Calculated properties

Compound & Space group & Functional & Remark & Enthalpy of mixing ΔH$_{mix}$ from the Pmmm end members Ca$_2$IrRhN$_2$ and Ca$_2$RuRhN$_2$ [meV/atom] \\
\hline
Ca$_4$IrN$_4$Rh$_2$Ru & Fmmm & LDA & doubtful: it includes the strain energy of another functional's geometry & -5.840 \\